Simulation summary

According to PET-OMAD-S (machine-learned potential), I substituting for Te (site 3 of 4) in Mo3VS4Te4 [Pm] (1 in 8) (remark: doubtful: it includes the strain energy of another functional's geometry) has a substitution energy E_sub of 0.72 eV.
According to HSE06, a Mg_{Ag} center in wurtz-stannite Ag2CdSiS4 (substitution level 1/8) (remark: doubtful: it includes the strain energy of another functional's geometry) has a substitution energy E_sub of -0.45 eV.
At the HSE06 level, a Sn_{Ga} center in GaVO4 [Cmcm] (substitution level 1/6) (remark: doubtful: it includes the strain energy of another functional's geometry) shows a substitution energy E_sub of 2.04 eV.
At the optPBE-vdW level, an Al_{Ge} center in CuIrGeS4 [Imma] (substitution level 1/4) shows a substitution energy E_sub of -1.64 eV.
At the SevenNet-0 (machine-learned potential) level, a Sn_{Ga} center in perovskite YGaO3 [Pnma] (substitution level 1/8) shows a substitution energy E_sub of 1.70 eV.
According to PET-OMat-S (machine-learned potential), a Ge_{N} center in Sr3NBi [Pm-3m] (substitution level 1/7) has a substitution energy E_sub of 2.49 eV.
According to HSE06, a Cl_{Se} center (site 3 of 4) in MgPb2Se3 [P-3m1] (substitution level 1/18) (remark: doubtful: it includes the strain energy of another functional's geometry) has a substitution energy E_sub of 0.06 eV.
At the PBEsol level, a Re_{Ta} center in wolframite-type ScTaO4 (substitution level 1/4) shows a substitution energy E_sub of 5.81 eV.
At the PBEsol level, a Cu_{Si} center in Ni6SiSb [P4/mmm] (substitution level 1/4) shows a substitution energy E_sub of 1.88 eV.
According to mBEEF, a Bi_{Pt} center in Cr3Si-type Mo3Pt (substitution level 1/8) (remark: doubtful: it includes the strain energy of another functional's geometry) has a substitution energy E_sub of 2.18 eV.
At the MS1 level, In substituting for Zn (site 3 of 4) in Cd4Zn4S7Se [P3m1] (1 in 12) (remark: doubtful: it includes the strain energy of another functional's geometry) shows a substitution energy E_sub of 1.26 eV.
At the r2SCAN level, a Ge_{Se} center in B3 BeSe (substitution level 1/27) (remark: doubtful) shows a substitution energy E_sub of 4.82 eV.
According to r2SCAN, a Cl_{N} center (site 2 of 3) in Hf3Zr4N7 [R3] (substitution level 1/14) (remark: doubtful) has a substitution energy E_sub of 4.34 eV.
According to MACE-MPA-0 (machine-learned potential), a Ba_{Sr} center in SrMg5 [P6/mmm] (substitution level 1/12) has a substitution energy E_sub of -0.07 eV.
At the r2SCAN+SOC level, a Cd_{Nb} center in L12 NbRu3 [Pm-3m] (substitution level 1/8) (remark: doubtful) shows a substitution energy E_sub of 2.92 eV.
At the PBEsol level, a Si_{N} center in InGaNAs [Pmc2_1] (substitution level 1/8) shows a substitution energy E_sub of 1.75 eV.
According to r2SCAN+D3(BJ), Ti substituting for Nb (site 3 of 3) in NbSe2 [P-6m2] (1 in 12) (remark: doubtful: it includes the strain energy of another functional's geometry) has a substitution energy E_sub of -0.47 eV.
At the r2SCAN level, an In_{Mg} center (10-fold site) in SrMg5Zn2 [Immm] (substitution level 1/15) shows a substitution energy E_sub of -0.49 eV.
According to PET-OMat-S+D3(BJ) (machine-learned potential), a Br_{S} center (site 1 of 3) in HfSn2S6 [P-3m1] (substitution level 1/24) has a substitution energy E_sub of -0.11 eV.
According to r2SCAN+D3(BJ)-ATM+SOC, an Au_{Mo} center in A15 Mo3Sn [Pm-3n] (substitution level 1/24) has a substitution energy E_sub of 1.83 eV.
At the HSE06 level, Sc substituting for Ta (site 2 of 2) in Ta4VMoC4 [P-1] (1 in 12) shows a substitution energy E_sub of -0.28 eV.
According to r2SCAN, Cu-site vanadium in stannite-type Cu2ZnSnSe4 (substitution level 1/8) has a substitution energy E_sub of 0.30 eV.
At the BEEF-vdW level, Ni substituting for Co (12-fold site) in Ti4Co7Ge3Si3 [R3m] (1 in 14) (remark: doubtful: it includes the strain energy of another functional's geometry) shows a substitution energy E_sub of 0.08 eV.
According to r2SCAN, a Si_{As} center in BaAg4As2 [P4_2/mnm] (substitution level 1/8) has a substitution energy E_sub of 1.14 eV.
According to r2SCAN, a Co_{Fe} center in FeRhNi6 [P4/mmm] (substitution level 1/4) (remark: doubtful: it includes the strain energy of another functional's geometry) has a substitution energy E_sub of 0.40 eV.
According to r2SCAN+SOC, a Si_{Cu} center in Cu3AsS4 [P-43m] (substitution level 1/12) (remark: doubtful: it includes the strain energy of another functional's geometry) has a substitution energy E_sub of -0.41 eV.
According to r2SCAN, Ti substituting for Mo in 2H-MoTe2 [P63/mmc] (1 in 8) (remark: doubtful: it includes the strain energy of another functional's geometry) has a substitution energy E_sub of -0.61 eV.
According to r2SCAN, an In_{Fe} center (next to 4 Fe and 4 Ga) in D03 Fe3Ga (substitution level 1/24) has a substitution energy E_sub of 1.12 eV.
At the PBEsol level, Cs substituting for Ba in Ba2Nb5O9 [P4/mmm] (1 in 4) shows a substitution energy E_sub of 2.29 eV.
According to BLYP, Au substituting for Ta in Ta2O5 [Cmmm] (1 in 8) (remark: doubtful: it includes the strain energy of another functional's geometry) has a substitution energy E_sub of 13.03 eV.
At the PBEsol level, Sr substituting for Ca in KCaCl3 [Cmcm] (1 in 6) shows a substitution energy E_sub of -0.05 eV.
At the N12 level, Zn substituting for In (next to 1 In and 3 Te) in In2TeSe [P-6m2] (1 in 16) (remark: doubtful: it includes the strain energy of another functional's geometry) shows a substitution energy E_sub of 0.49 eV.